C6H4ClNO [P21], +2% biaxial strain in the (100) plane; r2SCAN+D4 (remark: doubtful); hole effective mass (harmonic mean over directions) 3.681 m_e
Cr3Hf2N6Nb [P3m1, trigonal]; DFT-HSE06; mean density of states in a window of roughly ±0.4 eV centred on E_F 0.191 states/eV per atom; spin polarization around the Fermi energy -19.54 %; largest single-site spin moment (m_max) 2.784 Bohr magnetons
cyclohexasulfur (sulfur); rev-vdW-DF2; calculated electronic band gap 1.74 eV [expt.: S (orthorhombic, Fddd): band gap 2.6 eV]
GeNiV [P-6m2, hexagonal], +4.5% shear strain between [0001] and [1-100]; DFT-PBEsol; reflectance at 589 nm 48.55 %; n(589 nm) 3.663; n(193 nm) 2.006; extinction coefficient at 193 nm 2.448
Ba2InZn2 [C2/c, monoclinic]; DFT-PBEsol; mean density of states in a window of roughly ±0.2 eV centred on E_F 0.725 states/eV per atom; G_Hill 13.40 GPa; Young's modulus (Voigt–Reuss–Hill average) 35.12 GPa; Hill-averaged Poisson ratio 0.310; v_L (polycrystal) 2.875 km s⁻¹; polycrystalline shear wave velocity 1.508 km s⁻¹
Cd4HgO5 [I4/m]; AM05; mean density of states in a window of roughly ±0.2 eV centred on E_F 0.172 states/eV per atom
GeIn2S [Pmn21, orthorhombic]; DFT (LDA); atomic volume 26.5 Å³/atom
Y3Zn2Ga [P-3m1], +0.8% biaxial strain in the (0001) plane; HSEsol; atomic volume 22.5 Å³/atom
LaMnNP [P4/nmm], +1.5% biaxial strain in the (001) plane; DFT-PBEsol; mean density of states in a window of roughly ±0.2 eV centred on E_F 0.548 states/eV per atom; spin polarization around the Fermi energy -21.98 %; largest single-site spin moment (m_max) 1.208 Bohr magnetons; magnetocrystalline anisotropy energy (MAE, easy axis positive) 0.082 meV per atom; magnetocrystalline anisotropy energy density (positive for an easy axis) 0.890 MJ/m³; orbital magnetic moment of the most magnetic element 0.010 Bohr magnetons
Ca2CdO3 [P-3m1, trigonal]; DFT-HSE06; heat of formation -2.39 eV atom⁻¹
Au2GeS4Sr [I222, orthorhombic]; DFT-PBEsol (remark: doubtful); lattice parameter a 6.323 angstrom; cell parameter along the c axis 7.822 angstrom
Cd6S2Se5Zn [R3m, rhombohedral], -3.6% biaxial strain in the (0001) plane, other dimensions held; DFT-HSE06; calculated electronic band gap 1.68 eV
Co6TaTi [I4mm, tetragonal]; DFT-r2SCAN (remark: doubtful); atomic volume 11.9 Å³/atom
Mg2PtSr [Cmcm, orthorhombic]; DFT-PBEsol; heat of formation -0.58 eV atom⁻¹
Co2Pd2Pt [I4mm, tetragonal]; DFT-PBEsol (remark: without LO-TO splitting); highest-frequency Γ mode without LO–TO splitting 264 cm⁻¹
Bi2Pb7 [P-31m, trigonal]; DFT (LDA); atomic volume 29.0 Å³/atom
InLi2Ni [F-43m, cubic], on the lattice of Li2PtIn; vdW-DF-cx; net spin moment 0.00 μB/atom
AlCaLaSn [Amm2, orthorhombic], on the lattice of CaLaGaSn; AM05; calculated electronic band gap 0.00 eV
Co8TiY3 [R3m, rhombohedral], at 5 GPa; DFT-PBEsol; atomic volume 13.2 Å³/atom
Mo2W2S7Te [P3m1]; rev-vdW-DF2; atomic volume 18.8 Å³/atom
Mn3Ge [P63/mmc], at 12 GPa; DFT-PBEsol; atomic volume 10.9 Å³/atom
S4SnZr [C2/m, monoclinic], on the lattice of ZrTiS4; r2SCAN+D3(BJ); bulk modulus 60 GPa
HfSTe [Aem2, orthorhombic], +2.25% shear strain between [001] and [010]; rev-vdW-DF2; mean density of states in a window of roughly ±0.2 eV centred on E_F 0.253 states/eV per atom; E(ε) − E(0) 1.721 meV per atom; stress in shear 0.867 GPa
Ba5SrLa2In8 [I4/mmm], +2% biaxial strain in the (100) plane, other dimensions held; PET-OMat-S (machine-learned potential); E(ε) − E(0) 6.379 meV per atom; mean in-plane stress (negative in compression) 1.346 GPa
FeIO6Rb [P312, trigonal], at 20 GPa; revPBE0; calculated electronic band gap 4.15 eV
CoRh2Se4 [C2/m, monoclinic], +5.4% shear strain between [001] and [010]; BEEF-vdW; net spin moment 0.11 μB/atom
Cl2Rb [I4/mmm, tetragonal], +1.5% biaxial strain in the (110) plane; DFT-HSE06; lattice parameter a 4.659 angstrom; cell parameter along the c axis 22.00 angstrom; theoretical density 2.175 g/cm^3; mean NN distance 2.753 angstrom; shortest Cl–neighbor distance in the first coordination shell 2.043 angstrom; largest Cl–ligand distance in the first coordination shell 2.941 angstrom
In3AlAs2Sb2 [P3m1]; DFT-r2SCAN; atomic volume 30.3 Å³/atom
BeCd3Te4 [I-42m], +1.12% shear strain between [100] and [001]; PET-MAD-S 1.6 (machine-learned potential); E(ε) − E(0) 0.250 meV per atom; stress in shear 0.247 GPa
15R-silicon carbide, +1.6% uniaxial strain along [1-100], other dimensions held; DFT-HSE06; calculated electronic band gap 2.79 eV [expt.: unstrained SiC (15R, R3m): band gap 3.02 eV (0 K, indirect)]
As2Pd5Sn [Immm, orthorhombic]; DFT-r2SCAN; heat of formation -0.38 eV atom⁻¹
Bi2LiO6Sc [R3, rhombohedral]; SevenNet-0 (machine-learned potential); heat of formation -1.81 eV atom⁻¹